Calculated properties

DFT-r2SCAN predicts that an O atom (bonded to 1 In, 1 Ga and 1 Zn; 3.05 Å from the defect) at an O vacancy with one H 2.6 Å away (charge -1; as H on metal; the missing O was bonded to 1 In and 2 Ga; the metals nearest to the vacant site are Ga at 1.4 Å, In at 1.9 Å, Ga at 2.1 Å, Zn at 3.1 Å and Ga at 3.4 Å) in amorphous In-Ga-Zn oxide (In:Ga:Zn = 1:4:1) (remark: not checked against measurements; a learned potential made the glass; metals trap two of the electrons, and in HSE06 such forms are almost never as stable as charge +1; without the cell's charged background, about 0.2 eV higher per unit of positive charge; with the core hole its sign may differ) has an initial-state O 1s binding energy relative to the average for oxygen in the defect-free film of -0.46 eV and a ΔE_B(O 1s, initial state) with respect to the same site in the defect-free cell of -0.28 eV.

DFT-HSE06 gives the (Sc_Si + Cl_C) complex in 4H-SiC (space group P6_3mc) (energetically preferred configuration in each charge state) (remark: not checked against measurements) a CTL (+2/+1) referenced to the valence band edge, cell volume changed hydrostatically by -1.5% of 2.202 eV, a CTL (+2/+1) referenced to the valence band edge, cell volume changed hydrostatically by +1.5% of 2.146 eV, an ε(+2/+1) − E_VBM at -2% biaxial (001) strain of 2.143 eV, an ε(+2/+1) − E_VBM at +2% biaxial (001) strain of 1.998 eV, a thermodynamic transition level (+2/+1) relative to the valence band maximum, uniaxial stress along [100] giving -1% strain, energetically preferred orientation of 2.108 eV and a thermodynamic transition level (+2/+1) relative to the valence band maximum, uniaxial stress along [100] giving +1% strain, energetically preferred orientation of 2.116 eV.

DFT-r2SCAN gives Be on Al's site next to Si on Al's site in wurtzite AlN (space group P63mc) (charge 0) a Bader charge of one N atom 1.0 Å from the defect center of -2.36 e, a ⟨q_Bader⟩ over 4 N atoms at 2.4 Å from the defect centre of -2.39 e, a ⟨q_Bader⟩ over 3 Al atoms at 2.6 Å from the defect centre of 2.40 e, a ⟨q_Bader⟩ over 2 N atoms at 3.2 Å from the defect centre of -2.39 e, a Bader charge of one Al atom 3.4 Å from the defect center of 2.40 e and a ⟨q_Bader⟩ over 2 Al atoms at 4.0 Å from the defect centre of 2.40 e.

r2SCAN molecular dynamics predicts that the recoil ejection of Cl from the surface of initially bare amorphous HfO2 surface with O replaced by 2 Cl (0.8 per nm²) (1.19 nm² slab at 0 K, Cl launched at 7.342 eV along the outward normal from 0.44 Å below the top atom, 2 bonds to substrate Hf, single run) (remark: the fragment may still share charge with the slab where its flight was stopped; a learned potential made the glass) has a force on chlorine directed back towards the surface at 74.79 fs of 0.63 eV/Å and a force on chlorine directed back towards the surface at 89.89 fs of 0.41 eV/Å.

r2SCAN-D4/SMD//B3LYP-D4 with 12 explicit outer waters predicts that the aqueous protolysis reaction [Fe(C3H4N2)2(H2O)4]³⁺ ⇄ [Fe(C3H4N2)2(OH)(H2O)3]²⁺ + H⁺ (ligand, in any protonation state: pyrazole) (remark: the same calculation in ωB97M-V/SMD missed its lab check; the method's mean absolute error on like measurements is 2.6 log units) has a pK_a at 25 °C of -0.1.

rev-vdW-DF2 predicts that CH3C(CH3)NCHCH adsorbed on Al-terminated NiAl(100) has a d_min(C–Al), adsorbate C to surface Al of 2.00 angstrom, a d_min(N–Al), adsorbate N to surface Al of 1.99 angstrom, a r_max(C–C), adsorbate-internal bonds of 1.54 angstrom and a maximum C-N bond length within the adsorbate of 1.48 angstrom.

optB88-vdW on rev-vdW-DF2 geometries predicts that an ordered monolayer of the sulfonic acid C10H5F17O3S (R-SO3H → RSO3* + ½ H2, R = 1H,1H,2H,2H-perfluorodecyl) on bare TiN(100) surface (3.2 molecules/nm², 2 per cell) (remark: not checked against measurements) has an average reaction energy per adsorbate (uncoated surface and gas as reference, negative = favourable) of -4.02 eV.

HSE06 on r2SCAN geometries gives an In atom (bonded to 5 O; 2.79 Å from the defect) at an O vacancy with one H 2.7 Å away (charge -1; as H on metal; the missing O was bonded to 3 In; the metals nearest to the vacant site are Ga at 1.6 Å, In at 2.1 Å, In at 2.1 Å, In at 2.2 Å and In at 3.9 Å) in amorphous oxide with a metal composition of In:Ga:Zn = 10:1:1 (remark: such values missed their lab check, which had only other elements; a learned potential made the glass; it may ionize in a larger cell; metals trap two of the electrons, and in HSE06 such forms are almost never as stable as charge +1) a ¹¹⁵In quadrupolar coupling constant C_Q of -186 MHz.

r2SCAN+rVV10 with HSE06 band edges predicts that the Ni_i defect in orthorhombic Sb2Se3 (remark: a lower state may be missing; such peaks were too low in GaN) has a luminescence band maximum for radiative capture of an electron by the defect with charge +1 of 0.57 eV.

DFT-r2SCAN predicts that an O atom (bonded to 2 In, 1 Ga and 1 Zn; 3.10 Å from the defect) at an O vacancy with one H 3.8 Å away (charge -1; as H on metal; the missing O was bonded to 1 Ga and 2 Zn; the metals nearest to the vacant site are In at 1.6 Å, In at 1.8 Å, Zn at 1.9 Å, Zn at 3.5 Å and In at 3.6 Å) in amorphous oxide with a metal composition of In:Ga:Zn = 5:1:3 (remark: such values missed their lab check; a learned potential made the glass; it may ionize in a larger cell; metals trap two of the electrons, and in HSE06 such forms are almost never as stable as charge +1) has a ¹⁷O quadrupolar coupling constant C_Q of 1.95 MHz and an electric-field-gradient (EFG) asymmetry η of 0.50.

PBEsol on HSE06 geometries gives the (O_i + H_i) complex in cubic Y2O3 (charge 0, spin 1/2, about C1 symmetry, nucleus: O with 1 O at 2.23 Å and 4 Y at 2.25 to 2.47 Å, part of the defect and with the most spin) (remark: this charge is never the stable one) a ¹⁷O A_iso of -33.3 MHz, an anisotropic part b of the ¹⁷O hyperfine interaction (A∥ = a_iso + 2b) of -77.7 MHz, a ¹⁷O NQCC of -9.06 MHz and a Voronoi spin population of the atom of 0.508 electrons.

rev-vdW-DF2//r2SCAN+rVV10 gives the etch step (*O)2SiF2 + HCl(g) + NH3(g) → (*O)SiClF2 + *OH + NH3(g) (HCl breaking the Si-O back bond, with NH3 as the proton's relay; once the site has reacted with 1 HF) on α-cristobalite SiO2(101) surface with 4.9 single silanols/nm² (cell area 1.63 nm²) (remark: r2SCAN+rVV10 missed its lab check on barriers; a higher saddle may lie on the way; the saddle covers only a later part of the step; the saddle covers only part of the step) a backward barrier from the surface-bound products of 0.04 eV.

ωB97M-V/SMD//B3LYP-D4 gives the attack of OH⁻ on Si(OH)3-OSn(OH)3 (a cluster representing tin silicate) that breaks the Si–O bond in water (1 M etchant, 3 more waters treated explicitly, associative channel) (remark: this method missed its lab check; the metal has fewer neighbors than in many solids, so may react far more easily than its film; the metal may hold too few waters; forms with a further bridge, which can be much lower, were left out) a largest free energy barrier at 25 °C measured from the reactants or any preceding minimum of 72.2 kJ mol⁻¹ and a log10 of the pseudo-first-order Eyring rate constant per bond in s⁻¹ at 25 °C and 1 mol/L etchant of 0.1.

PBEsol ΔSCF on r2SCAN+rVV10 geometries predicts that a surface Al atom (bonded to 3 O, and to Cl of the adsorbate; 0.2 Å below the adsorbate-free surface's top heavy atom) beside intact adsorbed BCl3 on bare non-crystalline Al2O3 (surface concentration Γ = 0.90 nm⁻²) (remark: its lab check passed, but had no case like this; one small patch, and a learned potential made the glass; at best metastable, as a reacted form is lower; a bond of the surface opens) has a XPS chemical shift of Al 2p3/2 from the substrate component of -0.47 eV.

LDA + Kubo-Greenwood on PBEsol geometries predicts that randomly placed Ir atoms on Ti sites in TiSi2 (space group Fddd) (concentration 9% on the titanium sublattice, 2.9 per 100 sites overall, frozen ions, orientationally averaged) has a residual (zero-temperature) resistivity of 111 μΩ-cm and a ratio of residual resistivity ρ_0 to defect content of 39 μΩ cm per % of sites.

a mean-field microkinetic model on optB88-vdW//rev-vdW-DF2 (worse than guessing on published processes) predicts that thermal atomic layer deposition of iridium on the Ir(100) surface from Ir(EtCp)(cod) followed by O2 and then H2 (doses: 10 Pa for 2 s then 100 Pa for 10 s then 100 Pa for 10 s, with 5 s purges, cod: 1,5-cyclooctadiene) (remark: this model missed its lab check; the model has no sink for the precursor's carbon, so any that stays limits growth) has a lower limit of the ALD temperature window (scanned from 50 to 400 °C) of 225 °C.

LAK on r2SCAN geometries predicts that a Ga atom (bonded to 4 O at 1.83 to 1.87 Å) (the lower in coupling of 2 such) in a-InGaO (In:Ga = 1:2) (undefected host, quenched structure no. 7) (remark: such values missed their lab check; a learned potential made the glass) has a C_Q(⁷¹Ga) of 10.5 MHz.

LAK on r2SCAN geometries gives a Zn atom (bonded to 4 O; 2.42 Å from the defect) at two interstitial H from a split H2 (charge 0; as one H on metal and a hydroxyl; the metals nearest to either H are Zn at 1.6 Å, Zn at 2.4 Å, In at 2.5 Å, Zn at 2.6 Å and In at 2.7 Å) in a-InZnO (In:Zn = 2:1) (remark: such values missed their lab check; a learned potential made the glass) a ⁶⁷Zn quadrupole coupling C_Q (eQV_zz/h) of -13.6 MHz.

DFT-HSE06 gives the (Sc_Zr + C_O) complex in monoclinic ZrO2 (charge +1, spin 1, on the O site with 3 Zr at a mean 2.09 Å, about C1 symmetry, nucleus: Zr with 6 O at 2.10 to 2.23 Å and 1 C at 2.37 Å, 2.37 Å from the atom with the most spin) (remark: the isotropic part is numerically unsure by about 3 MHz; the isotropic part lacks core polarization) an isotropic ⁹¹Zr HFCC of -35.8 MHz.

r2SCAN+rVV10 predicts that the etch step (*GeH)(*Si)2Si(OH) + H2O(g) + H2O(g) → (*GeH)(*Si)Si(OH)2 + *SiH + H2O(g) (H2O breaking the Si-Si back bond, with a second H2O as the proton's relay) on H-covered Si0.5Ge0.5(100) surface (2×1, 1 H on each dimer atom) (initial coordination shell of Si: O at 1.66 Å, two Si at 2.35 and 2.36 Å, Ge at 2.47 Å, rupture of the 2.36 Å bond, supercell area 1.22 nm²) (remark: its k-points omit Γ, so the gap may be too wide; one random arrangement of the alloy) has a slab LUMO energy vs. vacuum after reaction, with any gas-phase product removed of -3.21 eV.

harmonic transition-state theory on r2SCAN+rVV10//rev-vdW-DF2 predicts that the surface reaction Al(CH3)2Cl2* → Al(CH3)2Cl* + Cl* over θ-CuAl2(101) (Al/Cu termination) (remark: the same calculation in rev-vdW-DF2 missed its lab check on barriers) has a log10(k_f/s⁻¹) at 200 °C of 10.1, a log10(k_f/s⁻¹) at 300 °C of 10.5, a log10(k_f/s⁻¹) at 400 °C of 10.7 and a log10 of the reverse reaction rate per site in s⁻¹ at unit coverages and 300 °C of 5.7.

r2SCAN on r2SCAN+rVV10 geometries gives a surface N atom (bonded to 5 Ta, and to W of the adsorbate; 0.5 Å below the adsorbate-free surface's top heavy atom) beside intact adsorbed WF6 on clean (100) facet of the cubic polymorph of TaN (distorted structure) (surface concentration Γ = 0.65 nm⁻²) (remark: the thin slab distorts; the surface is metastable, as it has a lower form; a lower magnetic state wasn't used; a bond of the surface opens) a Bader atomic charge q(N) in the electronic ground state of -1.68 e and an atoms-in-molecules (AIM) charge on N with the core vacancy present and its charge counted of -1.41 e.

DFT-r2SCAN gives a Zn atom (bonded to 5 O; 3.83 Å from the defect) at an O vacancy holding two H (charge 0; as two H on metals; the missing O was bonded to 2 In, 1 Ga and 1 Zn; nearest metals Zn at 1.7 Å, Ga at 2.0 Å, In at 2.8 Å, In at 2.8 Å and In at 3.2 Å) in amorphous oxide with a metal composition of In:Ga:Zn = 3:2:1 (remark: not checked against measurements; a learned potential made the glass; includes a lasting rearrangement of the glass; with the core hole its sign may differ) an initial-state Zn 1s binding energy relative to the average for zinc in the defect-free film of -0.49 eV and a ΔE_B(Zn 1s, initial state) with respect to the same site in the defect-free cell of -0.15 eV.

rev-vdW-DF2 predicts that MoO2I2 adsorbed on Mo(110) precovered with 3.6 C2H5 per nm² (1.12 nm² cell) has a Bader charge on the adsorbate (net) of -2.27 e, a Δφ on adsorption of 0.68 eV and a largest harmonic frequency of the adsorbed species of 521 1/cm.